## hydroxylated monoclinic HfO2(-111), with 2.3 terminal OH and 2.3 bridging OH per nm², C atom (bonded to 3 C) of intact adsorbed benzaldehyde, coverage 0.76 per nm²
r2SCAN+rVV10 results
d_min(C–C): 1.40 Å
longest C–C bond length: 1.45 Å
height relative to the topmost heavy atom of the surface before adsorption: 1.8 Å

## (111) surface of TiN with a full oxygen overlayer where the next nitrogen layer would lie and hydrogen on every third oxygen atom, C atom (in C4HF5, which has no bond to the surface; bonded to 2 C and F) of reacted hexafluorobutadiene (split into C4HF5 (with H from the slab, with no bond to the surface) and HF (with H from the slab, with no bond to the surface)), adsorbed at a surface density of 1.08 × 10¹⁴ per cm²
r2SCAN+rVV10 results
remark: an idealized termination; other products may be lower
d_min(C–C): 1.33 Å
longest C–C bond length: 1.43 Å
d(C–F): 1.34 Å
height relative to the topmost heavy atom of the surface before adsorption: 3.5 Å

## pristine molybdenum (110) substrate, C atom (bonded to 4 C) of intact adsorbed tBuCOOH, adsorbed at a surface density of 0.89 × 10¹⁴ per cm²
r2SCAN+rVV10 results
d_min(C–C): 1.53 Å
longest C–C bond length: 1.54 Å
height relative to the topmost heavy atom of the surface before adsorption: 3.4 Å

## α-cristobalite SiO2(101) with 4.9 single silanols per nm², C atom (in C12H15HfO; bonded to 3 C and Hf; one of 2 alike) of the adsorbed product of the step O-Hf(MeCp)2(OMe)* + H2O + H2O → O-Hf(MeCp)2(OH)* + MeOH + H2O (earlier: Hf(MeCp)2Me(OMe) binds at O-H and loses Me as CH4), coverage 0.61 per nm²
r2SCAN+rVV10 results
remark: the product may have lower forms
d_min(C–C): 1.41 Å
longest C–C bond length: 1.49 Å
d(C–Hf): 2.57 Å
height relative to the topmost heavy atom of the surface before adsorption: 2.5 Å

## bare AlN (10-10) substrate, C atom (bonded to 2 C and N) of intact adsorbed aniline, adsorbed at a surface density of 1.08 × 10¹⁴ per cm²
r2SCAN+rVV10 results
d_min(C–C): 1.39 Å
longest C–C bond length: 1.40 Å
d(C–N): 1.43 Å
height relative to the topmost heavy atom of the surface before adsorption: 2.4 Å

## (2×1)-reconstructed Si(100) surface with each dimer atom capped by one H, C atom (in C4F5; bonded to 2 C and F) of reacted hexafluorobutadiene (split into C4F5 (on Si) and F (on Si)), adsorbed at a surface density of 0.85 × 10¹⁴ per cm²
r2SCAN+rVV10 results
remark: other products may be lower
d_min(C–C): 1.33 Å
longest C–C bond length: 1.45 Å
d(C–F): 1.36 Å
height relative to the topmost heavy atom of the surface before adsorption: 2.6 Å

## bare diamond(100), with symmetric dimers (2×1), surface C atom (bonded to 4 C; 1.7 Å below the surface's top heavy atom; one of 8 alike)
r2SCAN+rVV10 results
d_min(C–C): 1.51 Å
longest C–C bond length: 1.59 Å